Simulation summary

r2SCANh run on AgAuK2S2 in No. 12 finished: calculated minimum direct energy gap = 3.10 eV, calculated SOC-corrected band gap = 2.78 eV, density = 3.71 g/cm3, energy above the convex hull of competing phases = 16 meV/atom
DFT (r2SCAN) run on LiPPd2 in No. 225 finished: shear modulus = 38 GPa, elastic modulus (E) = 103 GPa